DFT results

| Formula | Functional | Minimum distance across the interface d_min [Å] | Interface dipole [eV] |
|---|---|---|---|
| InBr (010) [Cmcm] covered by W (100) [Im-3m] | r²SCAN+rVV10 | 2.73 | 1.43 |
| C2/m TaTe2(20-1) on Fm-3m K2Se(111) | r²SCAN+rVV10 | 3.50 | 1.55 |